ferroelectric LiNbO3 [R3c], (11-20) slab, thickness t = 5.1 Å by PET-OMAD-S (machine-learned potential) => specific surface energy 1.0 J/m²
tetragonal CaFe2P2 [I4/mmm], (100) slab, thickness t = 5.7 Å by LDA (remark: doubtful: it includes the strain energy of another functional's geometry) => specific surface energy 2.4 J/m²
rhombohedral ordered MgS0.6Se0.4 [R3m], (11-20) slab, thickness t = 4.1 Å by PET-OMat-S (machine-learned potential) => specific surface energy 0.4 J/m²
B1 ZnO, (001) slab, thickness t = 6.5 Å by LDA (remark: doubtful: it includes the strain energy of another functional's geometry) => specific surface energy 1.0 J/m²
MnVO4 [Cmmm], (100) surface, 9.4 Å film by MACE-MPA-0 (machine-learned potential) => specific surface energy 0.8 J/m²
hexagonal TiO2 [P6222], (10-11) slab, thickness t = 3.9 Å by PBE (remark: doubtful: it includes the strain energy of another functional's geometry) => specific surface energy 0.5 J/m²; vs measured: TiO2 (rutile, P42/mnm): mean surface energy = 2.2 J/m² (anhydrous surface)
monoclinic ordered Ga0.5Al0.5As [Cm], (010) slab, thickness t = 10.0 Å by PBEsol => specific surface energy 0.7 J/m²
rhombohedral ordered GaP0.6As0.4 [R3m], (11-20) slab, thickness t = 4.0 Å by PBE => specific surface energy 0.5 J/m²
V [Im-3m], (110) surface, 12.7 Å film by WC (remark: doubtful: it includes the strain energy of another functional's geometry) => specific surface energy 2.6 J/m²; vs measured: V (bcc, Im-3m): mean surface energy = 2.5 J/m²
hexagonal Na2ThF6 [P-62m], (10-10) slab, thickness t = 15.6 Å by PET-MAD-S 1.6 (machine-learned potential) => specific surface energy 0.4 J/m²
cubic Rh2CdSn [Fm-3m], (110) slab, thickness t = 6.8 Å by PBEsol => specific surface energy 1.3 J/m²
trigonal ZrTaN2 [P-3m1], (10-10) slab, thickness t = 10.4 Å by PBE (remark: doubtful: it includes the strain energy of another functional's geometry) => specific surface energy 1.6 J/m²